First-principles data

Hg2CdS3 in I-4m2, No. 119, (100) surface plane, 8.3-Å-thick slab by vdW-DF2 → ionization potential (IP) 5.99 eV
Ti2Sn3S4Se6 in Cm, sheet, 2 layers by r2SCAN-L (remark: doubtful) → ionization potential (IP) 5.97 eV
CuKS in Pnma, No. 62, (001) surface plane, 15.5-Å-thick slab by HSE06 → ionization potential (IP) 4.49 eV
TlScGeBr6 in P312, No. 149, (11-20) surface plane, 14.0-Å-thick slab by HISS+SOC → ionization potential (IP) 7.29 eV
Nb2SnBaO8 in C2/m, No. 12, (100) surface plane, 4.5-Å-thick slab by HSE06 → ionization potential (IP) 6.90 eV
Ga3NPAs in Imm2, No. 44, (100) surface plane, 7.4-Å-thick slab by HSE06 → ionization potential (IP) 5.15 eV
RbCsHCl in R3m, No. 160, (11-20) surface plane, 6.8-Å-thick slab by HSE06 → ionization potential (IP) 4.15 eV
CoSeBr in C2/m, No. 12, two-dimensional (2D) nanosheet, 1-layer slab by LDA → ionization potential (IP) 5.27 eV
In2BaTe4 in I422, No. 97, (100) surface plane, 12.7-Å-thick slab by HISS → ionization potential (IP) 6.20 eV
WLi2O4(IV), (100) surface plane, 9.8-Å-thick slab by vdW-DF-C09 → ionization potential (IP) 5.78 eV
NbK3O2S2 in Fmm2, No. 42, (110) surface plane, 13.7-Å-thick slab by HISS → ionization potential (IP) 6.27 eV
FeLiCl4 in I-4, No. 82, (100) surface plane, 5.6-Å-thick slab by HSE06 → ionization potential (IP) 8.93 eV
BiAgSr in F-43m, No. 216, (110) surface plane, 10.0-Å-thick slab by r2SCAN+D3(BJ) → ionization potential (IP) 3.78 eV
InGaO2 in R-3m, (11-20) surface, 9.0 Å film by HISS → ionization potential (IP) 4.49 eV
Ra2PdO3 in Immm, (001) surface, 13.5 Å film by HSE12s (remark: doubtful: this k-mesh is coarse for a metal) → ionization potential (IP) 3.14 eV
AlB5N6 in C2, No. 5, (100) surface plane, 7.9-Å-thick slab by GGA-PBEsol → ionization potential (IP) 6.82 eV
CaNb2O6 in C2/m, (010) surface, 5.7 Å film by HSE12s → ionization potential (IP) 7.85 eV
K2PdF3Br in Amm2, (010) surface, 19.8 Å film by r²SCAN → ionization potential (IP) 5.08 eV
ZnCN2 in I-42d, No. 122, (110) surface plane, 9.3-Å-thick slab by HISS → ionization potential (IP) 7.42 eV
In6PSb5 in C2/m, No. 12, (110) surface plane, 7.9-Å-thick slab by SG4 → ionization potential (IP) 4.19 eV
CuSO4 in P2_1/m, No. 11, two-dimensional (2D) nanosheet, 3-layer slab by rev-vdW-DF2 (remark: not the ground state) → ionization potential (IP) 7.30 eV
MoSi3C4 in Cm, No. 8, (010) surface plane, 4.6-Å-thick slab by HISS → ionization potential (IP) 5.07 eV
Cd2SPo in I-42d, No. 122, (110) surface plane, 8.9-Å-thick slab by revTPSS → ionization potential (IP) 5.32 eV
YScO3 in R-3, (10-11) surface, 4.5 Å film by HSE06 → ionization potential (IP) 4.78 eV